Computed values

crystal & symmetry & case & theory & remark & result \\
\hline
Li2AgAs & P63/mmc & - & PBEsol & - & formation energy per atom -0.49 eV/atom \\
KLaTi2O6 & C2/m & -1% uniaxial deformation along [010] & r2SCAN & - & total energy per atom referenced to zero strain 0.832 meV atom⁻¹; longitudinal stress in uniaxial tension (+) or compression (−) -1.581 GPa \\
Nb3Mo3IrAl & R3 & - & BEEF-vdW & doubtful: the average over energy may be far from the value at the Fermi level itself, and can even change the other way & DOS within ~0.2 eV of EF 1.202 states/eV per atom \\
MgCu2SnTe4 & I-4 & - & PBEsol & - & elastic stiffness constant C44 24.59 GPa; isotropic Poisson ratio (VRH) 0.337; aggregate compressional wave velocity VP 3.617 km/s; transverse acoustic velocity vT in polycrystalline form 1.794 km/s; Debye temperature from elastic wave velocities 194.5 K \\